When Cl at the Σ11 (113)[1-10] STGB in bcc W (1.00 nm² per solute atom) is calculated with DFT (r2SCAN) (remark: not checked against measurements), the free surface segregation energy E_seg (bulk W substitutional reference, most stable site on either fracture surface, exothermic negative) is -7.96 eV.